* low-density amorphous InGaZnO4 (5.53 g/cm³), O atom (bonded to 2 In, 1 Ga and 1 Zn; 3.89 Å from the defect) at interstitial H (charge -1; as H on metal; nearest metals In at 1.9 Å, In at 2.0 Å, In at 3.6 Å, In at 3.7 Å and In at 3.7 Å): LAK on r²SCAN geometries (remark: such values missed their lab check; a learned potential made the glass; usually not the lowest form at this charge) ¹⁷O quadrupole coupling C_Q (eQV_zz/h) -2.12 MHz